fluorite-type CoSi2, dilute limit of Bi doping
functional: r2SCAN meta-GGA
remark: it replaces Si; with a chemical potential of -0.25 eV for the replaced atom
solution enthalpy referenced to the pure solute element: 3.19 eV

monoclinic BeNa2SiO4 in P21/c, #14, Al(Si)
functional: r²SCAN with HSE06 band edges
remark: further charges may be stable
emission linewidth at 300 K for electron capture by the 0 charge state: 0.67 eV